Calculated properties

| compound | space group | functional | remark | volume [A^3/atom] |
|---|---|---|---|---|
| Ag8Al | I4/mmm, no. 139 | r2SCAN | - | 17.0 |
| Ba3Au | Cmcm | r2SCAN | - | 49.1 |
| Zr2Ni3 | Cmce, no. 64 | HSE06 | - | 15.1 |
| Sb3As5Te6 | Pm, no. 6 | r2SCAN | - | 29.4 |
| Y2Sc2Cu4O4TeSe3 | I4mm, no. 107 | SevenNet-0 (machine-learned potential) | - | 16.3 |
| La7YO12 | Pm, no. 6 | PBEsol | - | 15.1 |
| As3SbSe2Te4 | Cm, no. 8 | rev-vdW-DF2 | doubtful: the cell's symmetry or starting geometry may have kept it from a lower structure | 27.3 |
| ZnInF6 | R-3, no. 148 | PBEsol | - | 13.8 |
| ordered Cd0.2Hg0.8Se0.4Te0.6 | Cm, no. 8 | PET-MAD-S 1.6 (machine-learned potential) | - | 33.1 |
| Ca2V2O7 | C2/m | r2SCAN | - | 14.7 |
| Ti4Ir2Co | R-3m | r2SCAN+rVV10 | - | 15.8 |
| TiNi2Cu | Pmmn | MACE-MPA-0 (machine-learned potential) | - | 12.2 |
| Ti4AuGaC2 | P-6m2, no. 187 | PBEsol | - | 13.4 |
| RbCdIrCl6 | C2, no. 5 | PBEsol | - | 29.2 |
| Hf3V3Nb2Co4 | I4/mmm, no. 139 | r2SCAN | doubtful: it relaxed to a cell whose proportions differ from the given one's by over 8% | 15.4 |
| MgCd2S3 | P-3m1, no. 164 | r2SCAN | - | 19.4 |
| Hf3TaSb4 | R3, no. 146 | r2SCAN+SOC | - | 21.4 |
| La3Pt2Si4 | C2/m, no. 12 | r2SCAN+SOC | - | 22.2 |
| Sc3PdNi2 | P4/mmm, no. 123 | r2SCAN+rVV10 | - | 16.2 |
| YSc2Pd3 | P4/mmm, no. 123 | PBEsol | - | 18.5 |
| PdFe4Pt2 | Cm, no. 8 | PBEsol | - | 13.1 |
| Y3AgZn2 | P4/mmm, no. 123 | PBEsol | - | 22.1 |
| Ru3Co3CuNi | Pmm2, no. 25 | PET-OMat-S (machine-learned potential) | - | 12.2 |
| CoPtAl2 | P4/mmm, no. 123 | PBEsol | - | 12.9 |